{"compound": "KNa₃Mg₄Sb₄", "space_group": "I4mm", "method": "PBEsol", "remark": "doubtful", "static dielectric constant": 16.6}
{"compound": "2H-SiC", "method": "PBE", "static dielectric constant": 10.6, "experiment": "SiC (α, P63mc): static permittivity = 9.7 (298 K)"}
{"compound": "ScInN2", "space_group": "I-42d", "method": "PBEsol", "static dielectric constant": 12.3}